| Formula | System | Method | Remark | Overall barrier (largest rise from any state to a later one, desorption included) [eV] |
|---|---|---|---|---|
| CuCl (110) surface | ligand transfer Cl* + Hacnac → acnac* + HCl (acnac = 4-iminopent-2-en-2-olate), which hands acnac to a top Cu atom (originally bonded to 3 Cl), periodic surface cell, 1.60 nm² in area | HSE06-D3(BJ)//r2SCAN+rVV10 | r2SCAN+rVV10 missed its lab check on barriers; a higher saddle may lie on the way; no saddle was found; other bonds change too; the product has a lower form; the whole slab distorted, so it may not be the real surface | 2.71 |
| ZrO2(001) (monoclinic phase), hydroxylated with 7.5 bridging OH/nm² | etch step *Zr + *OH + HF(g) + H2O(g) → *Zr-F + H2O(g) + H2O(g) (HF turning OH into H2O, with H2O as the proton's relay), simulation box with 1.07 nm² in-plane area | r2SCAN+rVV10 | not checked against measurements; a better way to the gas may need less; the barrier may be largely the molecule's release from another site | 1.82 |